First-principles data

Formula, System, Functional, Result
an intermediate of the gas-phase reaction SiCl(CH3)3 + Si(NH2)(OSiH3)3 → Si(CH3)3(NHSi(OSiH3)3) + HCl, "singlet, whose only reacting bonds are the old H-N and the new Si-N; second reactant: a molecular model of an amino group on oxide; surface modeled: silicon oxynitride", ωB97X-D3(BJ), entropy relative to the separated reactants at 298 K and 1 bar -207.1 J/(mol K); chlorine–silicon interatomic distance for the additional bond joining the reactants 3.33 angstrom; MBO of the extra Cl–Si bond between the two reactants 0.14; Hirshfeld charge of the first reactant fragment -0.09 e
reactant complex of the gas-phase abstraction Ru(chd)(CO)3 + NH2 → Ru(cyclo[CH2CHCHCHCHCH])(CO)3 + NH3, "doublet; chd: 1,3-cyclohexadiene", ωB97X-D3(BJ), entropy relative to the separated reactants at 298 K and 1 bar -90.2 J/(mol K); Hirshfeld charge of the first reactant fragment -0.01 e; summed atomic spin populations Σρ_spin of the reactant 1 fragment 0.02
entrance-channel complex of the gas-phase RhH(CO)₃ + NH₃ → RhH₂(NH₂)(CO)₃ oxidative addition, spin multiplicity 1, ωB97X-D3(BJ), entropy relative to the separated reactants at 298 K and 1 bar -144.6 J/(mol K); Hirshfeld charge of the first reactant fragment -0.21 e
product complex of the gas-phase oxygen transfer RhCl(CO) + N2O → RhOCl(CO) + N2, triplet state, ωB97X-D3(BJ), entropy relative to the separated reactants at 298 K and 1 bar -118.9 J/(mol K); rhodium–nitrogen interatomic distance for the additional bond joining the reactants 2.15 angstrom; MBO of the extra Rh–N bond between the two reactants 0.28; chlorine–oxygen interatomic distance for the additional bond joining the reactants 4.06 angstrom; MBO of the extra Cl–O bond between the two reactants 0.12; Hirshfeld charge of the first reactant fragment 0.14 e